Simulation summary

formula  method  remark  reaction enthalpy at 298 K [kJ/mol]
gas-phase reaction La(NMe2)3 → LaH(NMe2)2 + MeN=CH2  r2SCAN-D4//PBE0-D3(BJ)  not checked against measurements  193.9